Computed values

Formula & Space group & Theory & Formation enthalpy [eV atom⁻¹] & lab value \\
\hline
cubic Al$_{32}$SbN$_{31}$ & P-43m, #215 & r²SCAN & -1.46 & - \\
monoclinic AgI & C2/c, #15 & HSE06+D3 & -0.24 & AgI (hexagonal, P63mc): formation enthalpy = -14.9 kcal/mol \\